Simulation summary

r2SCAN+rVV10//rev-vdW-DF2 predicts that the surface reaction Al(iPr-amd)(CH₃)₂(ads) → Al(CH₃)₂(ads) + iPr-amd(ads) on NiAl(110) (Al/Ni termination) (iPr-amd: N,N'-diisopropylacetamidinate) (remark: this method puts whole depositions too far uphill) has a reaction energy (each species adsorbed separately) of -0.37 eV.